First-principles data

According to r2SCAN, the N_O defect in a-In-Zn-O (In/Zn = 1/3) (charge 0, with N bonded to Zn at 1.99 Å, Zn at 1.99 Å, Zn at 2.00 Å, In at 2.19 Å) (remark: a learned potential made the glass) has a Bader charge q$_{Bader}$ of that N of -1.26 e.

According to r2SCAN, substitutional N at the O site in a-InGaZnO with In:Ga:Zn = 10:1:1 (charge 0, with N bonded to In at 2.14 Å, In at 2.15 Å, In at 2.25 Å, In at 2.28 Å) (remark: a learned potential made the glass) has a Bader charge q$_{Bader}$ of that N of -1.24 e.

At the r2SCAN level, the N_O defect in a-In-Ga-O (In/Ga = 1/1) (charge 0, with N bonded to Ga at 1.90 Å, Ga at 1.91 Å, In at 2.19 Å) (remark: a learned potential made the glass) shows a Bader charge q$_{Bader}$ of that N of -1.16 e.

According to r2SCAN, the N_O defect in a-In-Ga-O (In/Ga = 1/2) (charge 0, with N bonded to Ga at 1.87 Å, In at 2.15 Å, In at 2.22 Å) (remark: a learned potential made the glass) has a Bader charge q$_{Bader}$ of that N of -1.13 e.

At the r2SCAN level, substitutional N at the O site in a-InGaZnO with In:Ga:Zn = 2:1:3 (charge 0, with N bonded to Zn at 1.89 Å, Zn at 1.93 Å, In at 2.10 Å) (remark: a learned potential made the glass) shows a Bader charge q$_{Bader}$ of that N of -1.11 e.

At the r2SCAN level, substitutional N at the O site in a-InGaZnO with In:Ga:Zn = 1:1:4 (charge 0, with N bonded to Ga at 1.87 Å, Zn at 1.89 Å, Zn at 1.93 Å) (remark: a learned potential made the glass) shows a Bader charge q$_{Bader}$ of that N of -1.15 e.

At the r2SCAN level, N_O in low-density a-InGaZnO$_4$ (4.75 g/cm³) (charge 0, with N bonded to Ga at 1.88 Å, In at 2.12 Å, In at 2.20 Å) (remark: a learned potential made the glass) shows a Bader charge q$_{Bader}$ of that N of -1.12 e.

According to r2SCAN, the N_O defect in a-In-Ga-O (In/Ga = 3/1) (charge 0, with N bonded to Ga at 1.92 Å, In at 2.16 Å, In at 2.21 Å, In at 2.23 Å) (remark: a learned potential made the glass) has a Bader charge q$_{Bader}$ of that N of -1.29 e.

According to r2SCAN, the N_O defect in a-In-Zn-O (In/Zn = 1/2) (charge 0, with N bonded to Zn at 1.89 Å, Zn at 2.06 Å, In at 2.22 Å, In at 2.26 Å) (remark: a learned potential made the glass) has a Bader charge q$_{Bader}$ of that N of -1.22 e.

According to r2SCAN, substitutional N at the O site in a-InGaZnO with In:Ga:Zn = 2:3:1 (charge 0, with N bonded to Ga at 1.88 Å, Zn at 1.98 Å, In at 2.19 Å, In at 2.21 Å) (remark: a learned potential made the glass) has a Bader charge q$_{Bader}$ of that N of -1.32 e.

At the r2SCAN level, N on O's site in amorphous In-Ga-Zn oxide (In:Ga:Zn = 1:4:1) (charge 0, with N bonded to Ga at 1.88 Å, Ga at 1.94 Å, In at 2.15 Å) (remark: a learned potential made the glass) shows a Bader charge q$_{Bader}$ of that N of -1.14 e.

At the r2SCAN level, the N_O defect in a-In-Zn-O (In/Zn = 2/1) (charge 0, with N bonded to In at 2.12 Å, In at 2.15 Å, In at 2.24 Å, In at 2.24 Å) (remark: a learned potential made the glass) shows a Bader charge q$_{Bader}$ of that N of -1.24 e.